Crystal	Case	Functional	Remark	Result
gas-phase reaction SiCl(OiPr)3 → SiCl(OiPr)2 + OiPr	-	a collision-limit estimate on ωB97M(2)//PBE0-D3(BJ)	not checked against measurements	log10 of an upper bound on the high-pressure rate constant in s⁻¹ (200 °C) -37.0; log10 of an upper bound on the high-pressure rate constant in s⁻¹ (300 °C) -26.8; log10 of an upper bound on the high-pressure rate constant in s⁻¹ (400 °C) -19.7
electron-induced dipolar dissociation of gaseous CH2SiH3 into H⁻ and rearranged SiH3CH⁺	parent molecule: silylmethyl radical	r²SCAN-D4//ωB97X-D3(BJ)	not checked against measurements	thermochemical threshold energy at 0 K 10.44 eV
Ga2O3 in the amorphous state	Ga atom (bonded to 4 O; 2.54 Å from the defect) at interstitial H (charge -1; as H on metal; nearest metals Ga at 1.6 Å, Ga at 2.5 Å, Ga at 2.6 Å, Ga at 2.8 Å and Ga at 3.7 Å)	r2SCAN	not checked against measurements; a learned potential made the glass; usually not the lowest form at this charge; includes a lasting rearrangement of the glass; without the cell's charged background, about 0.2 eV higher per unit of positive charge; with the core hole its sign may differ	initial-state Ga 1s binding-energy shift (relative to its element's mean in the defect-free film) 0.32 eV; initial-state Ga 1s binding-energy shift (relative to the same atom without the defect) 0.05 eV
a parallel bilayer of SnSe2 on HfSe2 midway between AbC AbC and AbC BcA stacking	sites lettered from the bottom, anions in capitals, strained to a common lattice	rev-vdW-DF2	not checked against measurements	electrostatic potential step (vacuum above minus below) -51.0 mV